DFT results

- Al3O3N glass, reaction Al-O + H2 → Al-H + H-O of one molecule with one Al-O bond, at one 1.76 Å bond picked as typical, with the attacked Al bonded to 2 O and 2 N, and the leaving O to 3 Al at angles of 93° and 137° to the bond, with the molecule beside it, before it reacts: r2SCAN+rVV10 (remark: a learned potential made the glass) QTAIM charge of the attacked Al center 2.43 e, Bader charge of the leaving oxygen -1.68 e, Bader charge of the molecule-derived attacking H 0.00 e, atoms-in-molecules (AIM) net charge of the transferred hydrogen -0.04 e
- LaAlO3 glass, reaction Al-O + H2 → Al-H + H-O of one molecule with one Al-O bond, at one 1.76 Å bond picked for a low transition state, with the attacked Al bonded to 4 O, and the leaving O to 1 Al and 3 La at angles of 84°, 123° and 131° to the bond, at the transition state: r2SCAN+rVV10 (remark: a learned potential made the glass; other bonds change too; the attacked bond doesn't fully break; a higher saddle may lie on the way) QTAIM charge of the attacked Al center 2.48 e, Bader charge of the leaving oxygen -1.44 e, Bader charge of the molecule-derived attacking H -0.52 e, atoms-in-molecules (AIM) net charge of the transferred hydrogen 0.40 e